LAK on r2SCAN geometries gives an O atom (bonded to 3 Ga; 3.25 Å from the defect) at interstitial H (charge -1; as a hydroxyl; nearest metals Ga at 2.5 Å, Ga at 2.5 Å, Ga at 2.8 Å, Ga at 2.9 Å and Ga at 3.1 Å) in am-Ga₂O₃ (remark: such values missed their lab check; a learned potential made the glass; metals trap two of the electrons) a C_Q(¹⁷O) of 5.69 MHz.
r2SCAN gives Clᵢ migration in Nb₄N₃ (space group I4/mmm) (on the way Cl takes a site of N and pushes that atom out, at the highest saddle for diffusion in three dimensions, Cl next to 4 Nb and 2 N, host Nb/N displaced off the lattice sites) a lower vibrational energy ħω of Cl perpendicular to the migration path (host atoms fixed) of 44 meV and an energy ħω of the higher of the two Cl modes transverse to the diffusion path (frozen lattice) of 72 meV.
r2SCAN + a Boltzmann size-effect model predicts that Cu₂LaSi₂ (space group I4/mmm) ((111) surface orientation, [11̄0] transport direction, no grain boundaries, purely diffuse surface scattering) (remark: not checked against measurements; its bulk resistivity comes from a calculation that missed its lab check) has a thin-film resistivity at 295 K and 5 nm thickness of 25.4 micro-ohm cm, a thin-film resistivity at 295 K and 10 nm thickness of 19.4 micro-ohm cm and a thin-film resistivity at 295 K and 20 nm thickness of 16.2 micro-ohm cm.
rev-vdW-DF2 gives CCHCHCCCHCHC adsorbed on Ir(100) a d(C_ads–Ir_surf), shortest of 1.86 Å and a r_max(C–C), adsorbate-internal bonds of 1.47 Å.
HSE06 gives an O vacancy with one H 2.6 Å away (charge 0; as H on metal; the missing O was bonded to 1 Ga and 3 Zn; the metals nearest to the vacant site are Ga at 2.0 Å, Zn at 2.3 Å, Zn at 2.6 Å, Zn at 2.8 Å and Zn at 3.3 Å) in InGaZnO₄ (amorphous, low density, 5.53 g/cm³) (remark: not checked against measurements; a learned potential made the glass; the structure isn't a minimum in HSE06; it may ionize in a larger cell) an E_q − ½(E_(q−1) + E_(q+1)) (> 0: charge state q never stable) of 0.54 eV.
ωB97M-V/C-PCM//B3LYP-D4 gives the HF-mediated aqueous cleavage, with H₃O⁺, of the Si-Si bond of SiF₂-Si on a cage edge, in a ten-atom silicon cluster model capped with H mimicking a (100) face (3 extra explicit H2O, [preassociated etchant] = 1 M, associative mechanism) (remark: this method missed its lab check) a Gibbs free energy of the reactant complex relative to the separated reactants at 25 °C of 45.2 kJ/mol, a Gibbs free energy of the first transition state (Si-F bond formation and H transfer) relative to the separated reactants at 25 °C of 65.1 kJ/mol, a Gibbs energy change from the separated reactants to the first intermediate (adduct) at 25 °C of 71.2 kJ/mol, a Gibbs free energy of the second intermediate (bond cleaved, new group on the central atom) relative to the separated reactants at 25 °C of 118.7 kJ/mol, a Gibbs energy ΔG of transition state 3 (involving 2 hydrogen transfers) at 25 °C referenced to the reactants at infinite separation of 120.9 kJ/mol and a free energy of the product complex with respect to the isolated reactants at 25 °C of -79.9 kJ/mol.
r2SCAN gives an O atom (bonded to 2 Ga and 1 Zn at 1.81 to 1.98 Å) in amorphous mixed oxide of indium, gallium and zinc in the atomic proportions 2:1:2 (melt-quench model no. 5, without defects) (remark: such values missed their lab check; a learned potential made the glass; the sign means little, as η is near 1) a C_Q(¹⁷O) of -4.53 MHz and an asymmetry parameter η of the electric field gradient tensor of 0.95.
ωB97X-D3(BJ) predicts that the reactant complex of the gas-phase oxidative addition RhCl(CO)2 + SiHCl3 → RhH(SiCl3)Cl(CO)2 (singlet) has a ΔS(298 K, 1 bar) relative to separated reactants of -165.4 J/(mol K), an additional inter-reactant Rh–Cl bond distance of 2.46 Å, a Rh-Cl Mayer bond order (extra bond between the reactants) of 0.36 and a net charge of the first reactant fragment from Hirshfeld population analysis of -0.14 e.
RPBE//r2SCAN+rVV10 gives the etch reaction Ni(s) + 4 CO(g) → Ni(CO)4(g) of crystalline Ni (space group Fm-3m) (remark: not checked against measurements) an overall ΔE per removed atom of -2.65 eV.
DD-PBE0 on HSE06 geometries predicts that C on Si's site next to Zr on Si's site in alpha-quartz SiO2 (space group P3221) (charge +1, spin 1/2, about C1 symmetry, nucleus: Si with 4 O at 1.60 to 1.63 Å, 3.4 Å from the atom with the most spin) (remark: the isotropic part lacks core polarization) has a ²⁹Si Fermi contact term of 1.43 MHz and an axial component b of the ²⁹Si hyperfine tensor (A∥ = a + 2b) of -0.47 MHz.
HSE06 ΔSCF on r2SCAN+rVV10 geometries predicts that a C atom (bonded to 3 H and O) of intact adsorbed MeOH on aminated m-HfO₂(001) with 3.8 bridging NH₂/nm² and 3.8 bridging OH/nm² (at a coverage of 0.95/nm²) (remark: its lab check passed, but had no case like this; the surface is metastable, as it has a lower form) has a C 1s BE (vs. E_vac of the adsorbate-free surface, one-point calibration to experiment) of 291.87 eV.
LAK on r2SCAN geometries predicts that a Ga atom (bonded to 5 O; to 4 O without the defect; 2.32 Å from the defect) at interstitial H (charge -1; as a hydroxyl; nearest metals Ga at 2.3 Å, Ga at 2.5 Å, Ga at 2.6 Å, Ga at 2.7 Å and Ga at 2.9 Å) in amorphous ternary oxide containing indium and gallium in a mole ratio of 1 to 5 (remark: such values missed their lab check; a learned potential made the glass; metals trap two of the electrons, and in HSE06 such forms are almost never as stable as charge +1; includes a lasting rearrangement of the glass) has a gallium-71 quadrupolar coupling C_Q of 8.4 MHz.
ωB97M-V without VV10//ωB97X-D3(BJ) predicts that gaseous PdCp2 (name: bis(cyclopentadienyl)palladium) (remark: not checked against measurements; a ground state's spin is unsure) has a mean static electronic polarisability of 22.6 Å^3.
ωB97X-D3(BJ) predicts that the gas-phase oxidative addition Pt(CH3)2(CO) + CH3CH2I → Pt(C2H5)(CH3)2I(CO) (remark: the path may end in a higher isomer of the product) has a q(Pt) (Hirshfeld, product) of 0.43 e.
PBEsol gives the band of the Si-O stretch of O bonded to Mo and Si (mixed with the antisymmetric Mo-O stretch of O bonded to Mo and Si; the lower in wavenumber of 2 such; one mode per cell) at the reacting site after the step O-H* + O-MoO2Cl* → (O)2MoO2* + HCl (earlier: MoO2Cl2 binds at O-H and loses Cl as HCl) on (2×1)-reconstructed Si(100) surface with each dimer capped by one OH and one H and all OH on the same side of the row (A_cell = 1.2 nm²) (remark: not checked against measurements; the product may have lower forms; rough, from few k-points) an IR band intensity per simulation cell (sum over both field directions parallel to the surface) of 830 km/mol.
PBEsol ΔSCF on r2SCAN geometries predicts that a substitutional sodium impurity at the strontium site paired with an interstitial hydrogen atom in antiferrodistortive strontium titanate (charge 0, atom: O with 1 H at 0.97 Å, 2 Ti at 2.11 Å and 3 Sr at 2.75 to 3.08 Å, 1.0 Å from the defect) (remark: such values missed their lab check) has an O 1s binding energy shift with respect to the corresponding site in the pristine bulk of 2.04 eV and an O 1s XPS chemical shift vs. the mean of all oxygen sites in the defect-free crystal of 2.03 eV.
optB88-vdW//rev-vdW-DF2 predicts that the reaction Sc(cyclo[C(CH2)CHCHCHCH])(MeCp)* → Sc(MeCp)* + cyclo[C(CH2)CHCHCHCH]* on Sc/Si-terminated ScSi(010) (axes c < a < b) (remark: the same calculation in rev-vdW-DF2 missed its lab check; DFT didn't follow the whole path) has an activation energy from the adsorbed reactant of 1.59 eV.
TASK predicts that near-interfacial O_i defect in a SiO₂/Si₃N₄ stack (amorphous SiO₂ layer, 3.0 Å away from interface 1, bonded to 2 silicon atom(s) when the charge is 0 and 2 when it is -2) (remark: one site in one model; the defect moves or rebonds away from this site; not converged with the cell's size; its depth differs with its charge; the same calculation in HSE06 missed its lab check) has a U_eff (q = -1) of 0.06 eV.
r2SCAN gives Ge migration by the interstitial mechanism in monoclinic ZrO2 (space group P21/c) (path: the lowest for long-range travel within one plane, charge 0) (remark: a rival form or path lies close; not checked against measurements) a migration volume (positive if pressure raises the barrier) of 12.6 Å^3, a strain derivative of the migration barrier for biaxial strain in the (001) plane (tensile positive) of 185 meV/% and a strain coefficient of the migration energy under uniaxial tension along [100] of -16 meV/%.
PBEsol on HSE06 geometries gives a substitutional silicon impurity at the arsenic site paired with an arsenic vacancy in zincblende gallium arsenide (charge -1, spin 1/2, about C1 symmetry, nucleus: Si with 4 Ga at 2.35 to 2.41 Å, part of the defect, 4.6 Å from the atom with the most spin) (remark: this charge is never the stable one) a net spin within the atom's Voronoi cell of 0.002 electrons.
r2SCAN ΔSCF on r2SCAN+rVV10 geometries predicts that a Cl atom (bonded to La of the surface; accepting 4 H bonds from O; one of 2 alike) of reacted SiH2Cl2 (split into SiH2 (on O) and 2 × Cl (on La)) on hydroxylated hexagonal La₂O₃(0001) surface at a coverage of 10.0 OH nm⁻² (at a coverage of 0.83/nm²) (remark: not checked against measurements; one of several forms of this termination; the surface is metastable, as it has a lower form; other products may be lower; a little less sure, as it converged slowly) has a Cl 2p3/2 core-electron binding energy shift (ΔCEBE) relative to Cl bound to Si in an isolated SiH₂Cl₂ molecule of -4.63 eV and a screening contribution to the Cl 2p3/2 binding energy shift with respect to Cl bound to Si in gaseous SiH₂Cl₂ of -1.55 eV.
r2SCAN gives Si on Hf's site next to a vacancy of O in HfZrO4 (space group Pc) (polar orthorhombic phase, Hf and Zr in alternate (001) planes, charge +2, at a 3-fold site of O, C1 symmetry) an average distance between the defect Si atom and 4 neighboring O atoms of 1.682 Å and a total magnetic moment (spin contribution) of 0 μB.
HISS + one-dimensional multiphonon theory with HSE06 coupling gives an yttrium vacancy in bixbyite yttrium oxide (Y sublattice position coordinated by 6 O atoms, mean separation 2.28 Å, total spin magnetization 3 μB (charge state +2), 2 μB (charge state +1)) (remark: the spin is unsure; the host also self-traps holes; such values missed their lab check badly, and real capture can be far faster) a hole trapping cross-section at 300 K, direct multiphonon mechanism, trap charge +1 before capture of 1.4e-18 cm².
PBEsol on r2SCAN geometries predicts that an interstitial Al in organosilicate glass (SiCOH) with CH₂ making up a quarter of the inter-silicon bridges (net charge 0, mean of the cells) (remark: not checked against measurements; the glass is a bond-switching model) has a migration energy barrier to a distance of 10 Å, referenced to the lowest site of 1.87 eV.